DFT results

With r²SCAN+rVV10, we obtain for an isolated sheet of TaMoS₄ (Pmmn, orthorhombic) (1L) a cleaving energy of 0.4 J/m^2.
With PET-OMat-S+D3(BJ) (machine-learned potential), we obtain for an isolated sheet of HfZr₂Se₆ (C2/m, monoclinic) (2 layers thick) a cleaving energy of 0.5 J/m^2.